compound; space group; case; functional; remark; result
zinc-blende ZnSe; F4̄3m; Cl–N complex (ClSe–NSe), charge 0, Cs symmetry, local vibrational mode: the 2nd highest of 4; DFT (r2SCAN); -; isotope shift of the harmonic wavenumber (¹⁵N in place of ¹⁴N at the defect's N) -16.9 cm-1
HfB2; P6/mmm; Si on Hf's site; DFT (r2SCAN); "not checked against measurements; may not be converged with the cell's size"; solution energy (against bulk Si and bulk Hf) 6.59 eV
V; Im-3m; interstitial F, under 1 bar of F2, if no compound forms; RPBE on rescaled r2SCAN geometries; "not checked against measurements; run without spin, though r2SCAN would give the crystal moments; beyond the dilute limit, so only a formal value"; "log10 of the solubility in F atoms per host atom (100 °C) 17.2; log10 of the solubility in F atoms per host atom (400 °C) 7.8; log10 of the solubility in F atoms per host atom (800 °C) 3.5"
reaction 2 Ni(acac)2(g) + 7 AlI3(g) + 13/2 H2(g) → Ni2Al3(s) + 4 Al(acac)I2(g) + 13 HI(g); -; acac: acetylacetonate; ωB97M(2) with measured sublimation enthalpies and rev-vdW-DF2's formation energy of the solid; the same calculation in ωB97M-V missed its lab check; reaction enthalpy at 298 K 0.31 eV